Calculated properties

With r2SCAN+rVV10, we obtain for YCuBr4 in I41/a, No. 88 a density ρ of 5.06 g/cm^3 and a cohesive energy of 3.88 eV atom⁻¹. When Cs2CoCl4 (Pnma) is measured, the density is 3.34 g/cm³ (K2SO4 type, electron diffraction). With DFT-r2SCAN, we obtain for Cs2CoCl4 in Pnma, No. 62 a density ρ of 3.31 g/cm^3 and a cohesive energy of 3.42 eV atom⁻¹.